First-principles data

## the reaction HCl* → Cl* + H* on Al-terminated Al3Ti(110) precovered with 11.4 Cl per nm², 1.4 nm² cell
r2SCAN+rVV10//rev-vdW-DF2 results
remark: the same calculation in rev-vdW-DF2 missed its lab check on clean surfaces' barriers; the surface itself rearranges; the layer rearranges into a lower form than its reference; an adsorbed state may be short-lived; the layer has a lower arrangement that the search missed; counts from the reactant's rearranged layer; the top may be too high, as its layer is in a higher form than the reactant's; may include a further rebuilding of the surface
activation barrier from the adsorbed reactant: 0.60 eV
reverse activation barrier from the separately adsorbed products: 1.45 eV

## the aqueous oxidation of the Si-Si bond of SiH(SiH3)(OH)-SiH3 (a cluster model of silicon) by peracetic acid with HF, 3 further explicit waters, etchant at 1 mol/L, its parts already together, multistep oxidation
LC-ωPBE-D3(BJ)/SMD//B3LYP-D4 results
remark: this method missed its lab check; the change with temperature is unreliable
log10 of the Eyring rate per bond in s⁻¹ (80 °C, 1 mol/L of preassociated etchant): -2.6